Calculated properties

- Pca2_1 Hf0.5Zr0.5O2 (001) slab in vacuum (8 cation layers), polar axis c, Hf and Zr in alternate planes, with 1 × (F⁻ added on the positive face and O replaced by F on the negative face) per 26 Å² cell: r²SCAN+rVV10 (remark: not checked against measurements) avg. cation Bader charge, cation layer no. 1 from positive polar face 2.64 e, avg. cation Bader charge, cation layer no. 2 from positive polar face 2.67 e, avg. cation Bader charge, cation layer no. 3 from positive polar face 2.67 e, avg. cation Bader charge, cation layer no. 4 from positive polar face 2.67 e, avg. cation Bader charge, cation layer no. 5 from positive polar face 2.67 e, avg. cation Bader charge, cation layer no. 6 from positive polar face 2.67 e